First-principles data

α-cristobalite SiO2(101) with 4.9 single silanols per nm², band of the O-C stretch of CH3 bonded to O (mixed with the Si-O stretch of O bonded to C and Si; 3 modes per cell) at the reacting site after the step O-H* + Si(nPr)(OMe)3 → O-Si(OMe)3* + C3H8, 1.6 nm² cell
functional: rev-vdW-DF2
remark: the product may have lower forms
mean length of the stretching bonds: 1.443 Å